| Compound | Symmetry | System | Method | Remark | Result |
|---|---|---|---|---|---|
| Cd2ZnS2Te | P3m1 | - | vdW-DF2 | doubtful: it includes the strain energy of another functional's geometry | formation enthalpy -0.56 eV/atom |
| Hf2CoGe2 | P4/mbm | (100) surface, 6.2 Å film | PBEsol | - | electronic DOS in a window of about ±0.2 eV centered on the Fermi energy 1.119 states/eV per atom |